Compound & Space group & System & Functional & Result & experimental value \\
\hline
CrPtTe4 & P-3m1 & - & PBEsol & density of states within about 0.2 eV of the Fermi energy 0.304 states/eV per atom; spin polarization near the Fermi level 18.56 %; maximum site-projected spin moment 2.901 μB & - \\
Sn2Si4CGe5 & P3m1 & - & PBE & calculated bandgap energy 0.00 eV & - \\
cubic titanium (Ti) & Fm$\bar{3}$m & - & revPBE & density of states within about 0.2 eV of the Fermi energy 1.764 states/eV per atom; Fermi-surface average of v$_{F}$ 3.268 10⁵ m/s; isotropic shear modulus μ (Hill approximation) 37.19 GPa; polycrystalline Young's modulus (Hill) 99.59 GPa; c$_{11}$ 128.2 GPa; c$_{12}$ 90.38 GPa & Ti (P63/mmc): Young's modulus 106 GPa (99.8-99.9% pure); Ti (α (hcp), P63/mmc): shear modulus 44 GPa (293 K) \\
Ga2GeSiO7 & Cm & - & MACE-MPA-0+D3(BJ) (machine-learned potential) & average volume per atom 11.0 Å³/atom & - \\
Nb6InSn & Pm-3 & - & MACE-MPA-0 (machine-learned potential) & isotropic shear modulus μ (Hill approximation) 61.93 GPa; polycrystalline Young's modulus (Hill) 158.9 GPa; c$_{11}$ 204.0 GPa; c$_{12}$ 81.21 GPa; c$_{44}$ 62.28 GPa & - \\
trigonal titania (TiO$_{2}$) & P3$_{2}$21 & [1$\bar{1}$00] axis strained uniaxially by -0.8% & GLLB-SC & m$_{e}$* 1.42 m₀ & unstrained TiO2 (anatase, I41/amd): electron mass 1 m_e (single crystal) \\
trigonal ordered ZnS$_{0.5}$Se$_{0.5}$ & P3m1 & - & HSE06@PBE & calculated direct gap E$_{g}$,dir 2.614 eV & - \\
rhombohedral cadmium germanium nitride (CdGeN$_{2}$) & R3m & - & PET-OMAD-S (machine-learned potential) & enthalpy of formation 0.20 eV atom⁻¹ & - \\